At the ωB97M-V//ωB97X-D3(BJ) level, gaseous GaMe2(tBu) (name: (tert-butyl)dimethylgallium) shows a vertical ionization energy of 8.45 eV.

According to DFT-r2SCAN, an In atom (bonded to 5 O; to 6 O without the defect; 3.96 Å from the defect) at an O vacancy (charge 0; the missing O was bonded to 1 In and 2 Ga; nearest metals Ga at 1.5 Å, In at 1.7 Å, Ga at 2.9 Å, In at 3.0 Å and Zn at 3.2 Å) in amorphous In-Ga-Zn oxide (In:Ga:Zn = 4:2:3) (remark: such values missed their lab check, which had only other elements; a learned potential made the glass) has a quadrupole coupling C_Q of ¹¹⁵In of -286 MHz and a field-gradient asymmetry η of 0.78.

At the harmonic transition-state theory on RPBE//rev-vdW-DF2 level, the reaction SiCl2* → SiCl* + Cl* on Si-terminated C54-TiSi2(111) precovered with 17.6 Si per nm² (1.36 nm² cell) (remark: the layer has a lower arrangement that the search missed; the surface itself rearranges; the layer rearranges into a lower form than its reference; the search may have missed a lower arrangement of the layer) shows a log10 of the reaction probability per collision from the gas (300 °C) of 0.0.

According to DFT (LDA), polar orthorhombic ZrO2 (space group 29) with cation-site Gd at 6.25% and compensating O vacancies on 1.56% of the O sublattice ((001)-oriented film, ε = -1% (biaxial), one Zr30Gd2O63 special quasirandom structure, monodomain, x1 along the long cell axis, x3 along P referenced to fluorite) (remark: not checked against measurements; functionals disagree widely) has a piezoelectric constant d33,f of a clamped film (along its normal) of 2.01 pm/V.